DFT results

PBEsol on HSE06 geometries run on cubic indium(III) oxide, vacancy–magnesium complex (VO–MgIn), charge +2, spin 1/2, on the In site with 6 O at a mean 2.19 Å, about C1 symmetry, nucleus: In with 6 O at 2.12 to 2.36 Å, 4.62 Å from the atom with the most spin (remark: the isotropic part lacks core polarization) finished: isotropic part of the ¹¹⁵In hyperfine interaction = -95.4 MHz, ¹¹⁵In anisotropic HF coupling A_aniso (A∥ = A_iso + 2A_aniso) = 4.32 MHz
r²SCAN on HSE06 geometries run on monoclinic InGaZnO4 (IGZO) (space group P2/m), indium-site vacancy (VIn), Ga and Zn ordered in rows, charge -2, spin 1/2, on the In site with 6 O at a mean 2.19 Å, about Cs symmetry, nucleus: In with 6 O at 2.09 to 2.26 Å, 2.23 Å from the atom with the most spin, mean of 2 alike (remark: the isotropic part lacks core polarization) finished: isotropic part of the ¹¹⁵In hyperfine interaction = -78.9 MHz, ¹¹⁵In anisotropic HF coupling A_aniso (A∥ = A_iso + 2A_aniso) = -2.38 MHz